Computed values

compound & symmetry & system & functional & result \\
\hline
strontium copper oxide (SrCu2O3) & Cmmm, #65 & under 15 GPa & PBEsol+DMFT & largest long-lived d-shell local moment in the paramagnetic state 0.767 μ_B; max. instantaneous d moment 0.911 μ_B \\
GeNb3C3Sn & Pmm2, #25 & - & r2SCAN+rVV10 & density of states N(E) averaged over approximately EF ± 0.2 eV 0.465 states/eV per atom \\
CoGa2 intermetallic & P4/mmm, #123 & (110)-plane biaxial strain: -1% & DFT-PBEsol & average volume per atom 14.3 Å^3/atom \\
PtCuAl2 intermetallic & Cm, #8 & - & SevenNet-0 (machine-learned potential) & formation enthalpy -0.64 eV atom⁻¹ \\